Calculated properties

Within GGA-PBEsol, aluminum zinc indium oxide (AlZnInO4) [R3m] (same cell size and shape as ScZnInO4) is found to have a mean nearest-neighbor separation of 2.020 angstrom and an average nearest-neighbor distance at the 5-coordinate Al site of 1.949 angstrom.